BaCaO6Zr2 (Amm2)
functional: HSE06@PBE
computed min. direct gap: 5.638 eV